First-principles data

With r2SCAN+rVV10, we obtain for CH3 adsorbed on the clean Mo(110) surface (molecularly adsorbed at 0.89 per nm²) a shortest C(adsorbate)-Mo(surface) bond length of 2.28 Å and a maximum change in C–H bond length upon adsorption of 0.042 Å. Calculations on clean beta-phase Mo2N(001) substrate after CH4 adsorption (molecularly adsorbed at 0.69 per nm²) with r2SCAN+rVV10 (remark: the surface is metastable, as it has a lower form) yield a shortest C(adsorbate)-Mo(surface) bond length of 2.86 Å and a maximum change in C–H bond length upon adsorption of 0.012 Å.